DFT results

crystal, space group, theory, result
cubic Cu4AuBi, "F-43m, cubic", DFT (r2SCAN), first-neighbor distance r(Cu–Cu) 2.50 Å; minimum copper–gold bond distance d_min 2.95 Å; minimum copper–bismuth bond distance d_min 2.95 Å
La2YIn9, P4/mmm, DFT (r2SCAN), first-neighbor distance r(In–In) 3.27 Å; minimum yttrium–indium bond distance d_min 3.27 Å; minimum lanthanum–indium bond distance d_min 3.34 Å
tetragonal NaSc4F12, "I4/mmm, tetragonal", DFT (r2SCAN), minimum scandium–fluorine bond distance d_min 2.03 Å; minimum sodium–fluorine bond distance d_min 2.48 Å
Ca3LaAs3, P213, r²SCAN+rVV10, minimum calcium–arsenic bond distance d_min 2.94 Å; minimum lanthanum–arsenic bond distance d_min 2.97 Å
hexagonal HfCuGe, "P6_3/mmc, hexagonal", DFT (r2SCAN), minimum copper–germanium bond distance d_min 2.37 Å; minimum hafnium–copper bond distance d_min 2.88 Å
monoclinic La8CoIrAu2, "P2/m, monoclinic", DFT (r2SCAN), minimum lanthanum–cobalt bond distance d_min 2.48 Å; minimum lanthanum–iridium bond distance d_min 2.71 Å; minimum lanthanum–gold bond distance d_min 3.05 Å
tetragonal Ca5AgIn4, "P4/mmm, tetragonal", DFT (r2SCAN), minimum calcium–silver bond distance d_min 3.23 Å; minimum calcium–indium bond distance d_min 3.30 Å
monoclinic HgTcF5, "C2/c, monoclinic", DFT (r2SCAN), minimum technetium–fluorine bond distance d_min 1.91 Å; minimum mercury–fluorine bond distance d_min 2.59 Å
rhombohedral Ag3TaSe3S, "R3m, rhombohedral", r²SCAN+rVV10, minimum tantalum–sulfur bond distance d_min 2.32 Å; minimum tantalum–selenium bond distance d_min 2.48 Å; minimum silver–sulfur bond distance d_min 2.51 Å
monoclinic Cs2HgCd2Se4, "C2/m, monoclinic", r²SCAN+rVV10, minimum cadmium–selenium bond distance d_min 2.63 Å; minimum mercury–selenium bond distance d_min 2.81 Å; minimum cesium–selenium bond distance d_min 3.58 Å
orthorhombic Ca3LaS4, "Cmmm, orthorhombic", DFT (r2SCAN), minimum calcium–sulfur bond distance d_min 2.83 Å; minimum lanthanum–sulfur bond distance d_min 2.90 Å
hexagonal Zr4BiAsP2, "P-6m2, hexagonal", DFT (r2SCAN), minimum zirconium–phosphorus bond distance d_min 2.59 Å; minimum zirconium–arsenic bond distance d_min 2.81 Å; minimum zirconium–bismuth bond distance d_min 3.03 Å
tetragonal Rh12Ir3Cu, "P4/mmm, tetragonal", DFT (r2SCAN), minimum rhodium–iridium bond distance d_min 2.66 Å; minimum rhodium–copper bond distance d_min 2.68 Å; first-neighbor distance r(Rh–Rh) 2.68 Å
monoclinic GeTe2O6, "C2/c, monoclinic", DFT (r2SCAN), minimum germanium–oxygen bond distance d_min 1.74 Å; minimum tellurium–oxygen bond distance d_min 1.88 Å
RbLiBe2Br6, R-3, r²SCAN+rVV10, minimum beryllium–bromine bond distance d_min 2.08 Å; minimum lithium–bromine bond distance d_min 2.74 Å; minimum rubidium–bromine bond distance d_min 3.38 Å
orthorhombic Ca2IrPtGe4, "Amm2, orthorhombic", DFT (r2SCAN), minimum iridium–germanium bond distance d_min 2.55 Å; minimum platinum–germanium bond distance d_min 2.58 Å; minimum calcium–iridium bond distance d_min 2.97 Å; minimum calcium–platinum bond distance d_min 2.97 Å